Cd2MgZn3Te6 (P1, no. 1) / HSE06 (remark: doubtful: it includes the strain energy of another functional's geometry) / alloy formation enthalpy from the Cc parent compounds CdZn2Te3 and CdMg2Te3: 4.261 meV/atom